Computed values

Task: estimate the vdW-DF-C09 result for 2H-SiGe ([112̄0] axis strained uniaxially by -4.5%).
Answer: strain energy Es 21.75 meV/atom and uniaxial tensile stress (negative in compression) -7.113 GPa

Q: What does rev-vdW-DF2 give for Si2O3H2 (R-3) (+2.4% uniaxial strain along [0001])?
A: The strain energy Es is 0.158 meV/atom and the uniaxial tensile stress (negative in compression) is 0.326 GPa.

Task: estimate the PW91 result for alpha-CsSnI3 (Pm-3m) (+0.8% uniaxial strain along [001]).
Answer: strain energy Es 0.332 meV/atom and uniaxial tensile stress (negative in compression) 0.271 GPa

Task: estimate the Tersoff (force field) result for Ge3Si5 (P3m1) (-2% biaxial strain in the (0001) plane).
Answer: strain energy Es 10.97 meV/atom and average of the two in-plane principal stresses (tension taken as positive) -4.299 GPa

Q: What does PET-OMat-S (machine-learned potential) give for tetragonal NiCo₅Fe₄ (P4/mmm) ([100] axis strained uniaxially by -1.5%)?
A: The strain energy Es is 0.632 meV/atom and the uniaxial tensile stress (negative in compression) is -1.153 GPa.

Q: What does PET-OMAD-S+D3(BJ) (machine-learned potential) give for rhombohedral Bi₂Te₃ (R3̄m) ((0001)-plane biaxial strain: -1.6%)?
A: The strain energy Es is 2.450 meV/atom and the average of the two in-plane principal stresses (tension taken as positive) is -0.824 GPa.

Task: estimate the MACE-MPA-0 (machine-learned potential) result for monoclinic Sn₂GeSi₅ (Cm) ([100] axis strained uniaxially by +2%).
Answer: strain energy Es 2.615 meV/atom and uniaxial tensile stress (negative in compression) 1.739 GPa

Q: What does PET-OMat-S (machine-learned potential) give for monoclinic Ti₄ScHf₃Si₈ (Pm) ((001)-plane biaxial strain: +2.4%)?
A: The strain energy Es is 16.34 meV/atom and the average of the two in-plane principal stresses (tension taken as positive) is 6.414 GPa.

Task: estimate the GGA-PBE result for Sc3Al2N5 (R-3m) (+1.5% uniaxial strain along [11-20], other dimensions held).
Answer: strain energy Es 2.856 meV/atom and uniaxial tensile stress (negative in compression) 6.128 GPa

Q: What does PET-MAD-S 1.6 (machine-learned potential) give for cubic BaTiO3 (Pm-3m) (+0.5% uniaxial strain along [110])?
A: The strain energy Es is 0.287 meV/atom and the uniaxial tensile stress (negative in compression) is 1.429 GPa.

Q: What does GFN1-xTB (tight binding) give for Ga6P5As (P3m1) (+4.5% shear strain between [0001] and [1-100])?
A: The strain energy Es is 4.411 meV/atom and the tangential stress is 1.383 GPa.

Task: estimate the PET-OMAD-S (machine-learned potential) result for orthorhombic Mg₃CdS₂Se₂ (Cmm2) ((001)-plane biaxial strain: -0.75%).
Answer: strain energy Es 0.339 meV/atom and average of the two in-plane principal stresses (tension taken as positive) -0.306 GPa

Task: estimate the SevenNet-l3i5 (machine-learned potential) result for monoclinic Mo₂WCr₃N₆ (Cm) ([010] axis strained uniaxially by -1%).
Answer: strain energy Es 0.939 meV/atom and uniaxial tensile stress (negative in compression) -3.325 GPa

Q: What does r2SCANh give for α-GaPO₄ (P3₁21) (strained +1.5% in shear between [11̄00] and [0001]) (remark: doubtful: it includes the strain energy of another functional's geometry)?
A: The strain energy Es is 0.405 meV/atom.

Q: What does PBE+D3(BJ) give for 1T-HfSe₂ (P3̄m1) ((0001)-plane biaxial strain: +0.8%)?
A: The strain energy Es is 1.287 meV/atom and the average of the two in-plane principal stresses (tension taken as positive) is 1.101 GPa.

Task: estimate the rigid-ion Morse (force field) result for BaSrTi2O6 (P4mm) (-1.5% biaxial strain in the (001) plane) (remark: doubtful).
Answer: strain energy Es 4.257 meV/atom and average of the two in-plane principal stresses (tension taken as positive) -3.747 GPa